With PBE+D3(BJ), we obtain for Sr2CuO2I2 (space group I4/mmm, #139) (remark: doubtful) an electronic density of states near the Fermi level (within about 0.2 eV) of 0.150 states/eV per atom.
Calculations on a NbWMo(001) slab (space group Cmcm, #63) (11.4 Å film) with GGA-PBE yield an electronic density of states near the Fermi level (within about 0.2 eV) of 0.775 states/eV per atom.